DFT results

Cs$_{18}$Br$_{19}$ (space group #10) | r²SCAN+rVV10 | surface area fraction of the dominant form on the equilibrium crystal shape 66 % | crystal elongation from the Wulff construction 1.23 | sphericity (Wulff construction) 0.67 | formation energy of a 5-nanometer particle -1.919 eV/atom
W$_{14}$Os$_{3}$Ir$_{15}$ (space group #6) | RPBE (remark: −1.14 eV on another face) | energy of nitrogen adsorption with the revised Perdew–Burke–Ernzerhof (RPBE) functional -0.66 eV